Calculated properties

Sc4Hf3O12 in P1 by r2SCAN shifted to the HSE06 gap -> RI at 589 nm (36° from the c axis) 2.05, index of refraction at 589 nm along a principal axis tilted 40° from b 2.07, RI at 589 nm (54° from the c axis) 2.07
Ca3BiP in P21/m by r2SCAN+rVV10 -> effective mass of electrons 0.23 mₑ
NaCdZr2F11 in C2/m by DFT-r2SCAN -> E_f -3.61 eV/atom
LaNiZnSn2 in P4/nmm, 119Sn Mössbauer spectrum by DFT-r2SCAN -> average isomer shift relative to CaSnO3 or SnO2 1.75 mm/s
Pd2TaIn in P4/mmm by DFT-r2SCAN -> N_4d(EF) of Pd in states/(eV·Pd atom) 0.31, N_5d(EF) of Ta in states/(eV·Ta atom) 1.18, N_5s(EF) of In in states/(eV·In atom) 0.070, N_5p(EF) of In in states/(eV·In atom) 0.39
CaPd3O4 in Pm-3n by DFT-r2SCAN -> EFG tensor eigenvalue Vzz for Ca 0.00 ×10²¹ V/m², EFG tensor eigenvalue Vzz for O -12.6 ×10²¹ V/m², EFG asymmetry (O) 0.00, magnitude of the O quadrupole coupling constant 7.78 MHz, O NQR frequency ν_NQR (highest line) 2.33 MHz
CsH2ICl8 in P-1 by r2SCAN+rVV10 -> average atomic basin volume of cesium from Bader analysis 36.8 Å^3, average atomic basin volume of hydrogen from Bader analysis 3.9 Å^3, average atomic basin volume of iodine from Bader analysis 16.9 Å^3, average atomic basin volume of chlorine from Bader analysis 31.2 Å^3
Cs3RbMn2Br9 in P-3m1 by DFT-HSE06 -> calculated spin-resolved band gap (one channel) 4.64 eV
InPuSnBr6 in P-31c by r2SCAN+rVV10 -> magnetic moment 0.56 μB/atom
Na2EuMgSb2 in Pmc21 by r2SCAN+rVV10 -> ⟨q_Bader⟩(Na) 0.81 e, ⟨q_Bader⟩(Eu) 1.26 e, ⟨q_Bader⟩(Mg) 1.50 e, ⟨q_Bader⟩(Sb) -2.19 e
Cs2La2ZrSe6 in C2/m by r2SCAN+rVV10 -> occupation n_4p per Se atom 4.8, mean energy of the filled selenium 4p states measured from the valence band edge -1.37 eV
Sc6Sn2BiTe3 in C2/m by r2SCAN+rVV10 -> DOS at the Fermi level 0.25 per eV per atom
NbPd4Pt4 in I4/mmm by DFT-r2SCAN -> intraband plasma frequency 4.95 eV, root-mean-square Fermi velocity 3.84 ×10⁵ m/s, ρλ 9.18 ×10⁻¹⁶ Ω m², plasma frequency along the direction where it is lowest 4.41 eV, Drude plasma energy (maximum over directions) 5.20 eV, resistivity–mean free path product along the best axis 8.66 ×10⁻¹⁶ Ω m²
Rb3CdPu2O9 in Cm by r2SCAN shifted to the HSE06 gap -> calculated absorption onset energy minus bandgap 0.02 eV, absorption threshold for vertical transitions at α = 10 μm⁻¹ 3.48 eV, absorption coefficient at 589 nm from direct transitions 0.00 per μm, ideal PCE at 0.5 μm absorber thickness (direct transitions only) 13.9 %
Y2NiIrZn in Imm2 by DFT-r2SCAN -> N_4d(EF) of Y in states/(eV·Y atom) 0.70, N_3d(EF) of Ni in states/(eV·Ni atom) 0.35, N_5d(EF) of Ir in states/(eV·Ir atom) 0.34, N_3d(EF) of Zn in states/(eV·Zn atom) 0.010
NaCmTe2 in R-3m by r2SCAN+rVV10 shifted to the HSE06 gap -> calculated absorption onset energy minus bandgap 0.21 eV, absorption threshold for vertical transitions at α = 10 μm⁻¹ 2.74 eV, absorption coefficient at 589 nm from direct transitions 1.4 per μm, ideal PCE at 0.5 μm absorber thickness (direct transitions only) 18.6 %